Calculated properties

CCSD(T)//ωB97X-D3(BJ) gives the gas-phase dissociative ionization e⁻ + SnCl3(SMe) → SnCl2(SMe) + Cl⁺ + 2 e⁻ (remark: not checked against measurements) a minimum energy thermochemically required for the reaction at 0 K of 16.51 eV.
ωB97M-V//ωB97X-D3(BJ) predicts that the gas-phase ion-pair formation e⁻ + W(CO)4(PMe3) → W(CO)3(PMe3)⁻ + CO⁺ + e⁻ (remark: not checked against measurements) has a minimum energy thermochemically required for the reaction at 0 K of 14.88 eV.
r²SCAN-D4//ωB97X-D3(BJ) gives the gas-phase dissociative electron attachment e⁻ + BMe3(PMe3) → BMe2(PMe3)⁻ + CH3 (remark: not checked against measurements) a minimum energy thermochemically required for the reaction at 0 K of 3.61 eV.
CCSD(T)//ωB97X-D3(BJ) predicts that the gas-phase dissociative ionization e⁻ + SiCl4(NHMe2) → SiCl3(NHMe2) + Cl⁺ + 2 e⁻ (remark: not checked against measurements) has a minimum energy thermochemically required for the reaction at 0 K of 17.15 eV.
PBE0-D3(BJ)//ωB97X-D3(BJ) gives the gas-phase dissociative electron attachment e⁻ + TiPh(OMe)3 → TiPh(OMe)2 + OCH3⁻ (remark: not checked against measurements) a minimum energy thermochemically required for the reaction at 0 K of 2.74 eV.
PBE0-D3(BJ)//ωB97X-D3(BJ) gives the gas-phase dissociative ionization e⁻ + PtCpMe3 → PtMe3⁺ + Cp + 2 e⁻ (remark: not checked against measurements) a minimum energy thermochemically required for the reaction at 0 K of 9.65 eV.
ωB97M-V//ωB97X-D3(BJ) gives the gas-phase ion-pair formation e⁻ + PH2(hmds) → PH(hmds)⁺ + H⁻ + e⁻ (hmds: bis(trimethylsilyl)amido) (remark: not checked against measurements) a minimum energy thermochemically required for the reaction at 0 K of 8.77 eV.
CCSD(T)//ωB97X-D3(BJ) gives the gas-phase dissociative ionization e⁻ + SnCl2(NMe2) → SnCl(NMe2)⁺ + Cl + 2 e⁻ (remark: not checked against measurements; a structure keeps a stray imaginary mode) a minimum energy thermochemically required for the reaction at 0 K of 10.07 eV.
r²SCAN-D4//ωB97X-D3(BJ) gives the gas-phase dissociative ionization e⁻ + MgCl(NEtMe) → MgCl + NEtMe⁺ (rearranged) + 2 e⁻ (remark: not checked against measurements) a minimum energy thermochemically required for the reaction at 0 K of 8.03 eV.
CCSD(T)//ωB97X-D3(BJ) predicts that the gas-phase dissociative electron attachment e⁻ + InPhCl2 → InCl2 + Ph⁻ (remark: not checked against measurements) has a minimum energy thermochemically required for the reaction at 0 K of 2.07 eV.
r²SCAN-D4//ωB97X-D3(BJ) gives the gas-phase dissociative ionization e⁻ + MoCl5(NiPr2) → MoCl5 + NiPr2⁺ (rearranged) + 2 e⁻ (remark: not checked against measurements) a minimum energy thermochemically required for the reaction at 0 K of 5.80 eV.
B2GP-PLYP-D3(BJ)//ωB97X-D3(BJ) predicts that the gas-phase dissociative electron attachment e⁻ + RhCp(NH3) → Rh(NH3)⁻ (as loosely held pieces) + Cp (remark: not checked against measurements) has a minimum energy thermochemically required for the reaction at 0 K of 3.14 eV.